Formula & Symmetry & Case & Functional & Optimal orientation-averaged n-type S²σ from a model fitted to full e-ph matrix elements [μW/(cm K²)] \\
\hline
Mg$_{2}$ZnS$_{3}$ & Cc & carriers: electrons & a model fitted to full electron-phonon transport (PBEsol, on bands fitted to HSE06's) & 3.6 \\